Simulation summary

Compound & Space group & Method & Result \\
\hline
TbMo2SbO9 & C2/c & r²SCAN shifted to the HSE06 gap & long-wavelength refractive index 2.04; electronic contribution to the dielectric constant 4.16; n at 589 nm 2.10; double refraction at long wavelengths 0.034; birefringence at 589 nm 0.039; Abbe number (νd) 24 \\
CuSbTeO6 & P-31c & r2SCAN meta-GGA & incompressibility K 90.9 GPa \\
BaPd2Zn2 & I4/mmm & r2SCAN meta-GGA & bulk modulus B 69 GPa \\
NiIrF6 & P-31c & r²SCAN+U & Curie transition temperature 41 K; mean-field ordering temperature 53 K; ΘCW 48 K; spin-wave bandwidth 38 meV; spin-wave stiffness coefficient 51 meV Å²; exchange stiffness 0.64 pJ/m \\